CsSrBr3(11-20) slab in R3c, #161, 16.7 Å thick layer
functional: r2SCAN
remark: doubtful: it includes the strain energy of another functional's geometry
surface energy: 0.2 J/m2

BaSe3(001) slab in Cmcm, #63, 14.6 Å thick layer
functional: PET-OMAD-S (machine-learned potential)
surface energy: 0.2 J/m2